First-principles data

| formula | case | functional | remark | result |
|---|---|---|---|---|
| rutile (110) TiO2/ZrO2 SL | 1 and 1 cation planes in turn, stress-free, space group Pc, the ideal rutile cell's axes a ≤ b, single domain at 0 K and fixed strain | PBEsol | the same calculation in r2SCAN+rVV10 missed its lab check; the cell is polar, so this may be a frozen ferroelectric's response; undoped rutile TiO2 comes out much too soft | dielectric constant perpendicular to the layers from a finite difference between ±1 MV/cm 53.7; induced polarization perpendicular to the layers at E = 1 MV/cm 4.66 μC/cm2; stored energy density at an out-of-plane field of 1 MV/cm 2.32 J/cm³ |
| perovskite-type KTaO3 | (001) film coherently strained by -2% in plane, P4mm, pseudocubic frame with a ≤ b, monodomain at 0 K and fixed strain | LDA | the same calculation in r2SCAN+rVV10 missed its lab check; the cell is polar, so this may be a frozen ferroelectric's response; the soft mode is very sensitive to the pseudopotentials | large-signal out-of-plane permittivity over ±1 MV/cm 37.3; out-of-plane induced polarization at 1 MV/cm (stiffer sense) 2.77 μC/cm2; energy-storage density W at 1 MV/cm normal to the film in the stiffer sense 1.32 J/cm³ |
| (Nd, F) co-doped anatase TiO2 (1 Nd_Ti + 1 F_O in 8 f.u.) | most stable configuration found, fully relaxed cell, monoclinic Cm, parent anatase axes with a ≤ b, monodomain, constant strain, T = 0 K | PBEsol | the same calculation in r2SCAN+rVV10 missed its lab check; the cell is polar, so this may be a frozen ferroelectric's response | effective k value along b over ±1 MV/cm 115; induced dielectric polarization P_ind (E ∥ b, 1 MV/cm) 10.09 μC/cm2; stored energy density ∫E dP from 0 to 1 MV/cm along b 3.69 J/cm³ |
| rutile-structured TiO2 with 2 aluminum substituted for titanium and 1 missing oxygen atom per 16 formula units | MoO2-clamped (110) epitaxial film, most stable arrangement identified, space group P1, ideal rutile axis convention with a ≤ b, fixed-strain monodomain values at 0 K | PBEsol | the same calculation in r2SCAN+rVV10 missed its lab check; the rutile cell can't hold a distortion that may lower it; functionals disagree on whether it's polar; for one orientation of the dopants; the cell is polar, so this may be a frozen ferroelectric's response; undoped rutile TiO2 comes out much too soft | large-signal out-of-plane permittivity over ±1 MV/cm 63.5; out-of-plane induced polarization at 1 MV/cm (stiffer sense) 5.39 μC/cm2; energy-storage density W at 1 MV/cm normal to the film in the stiffer sense 2.61 J/cm³ |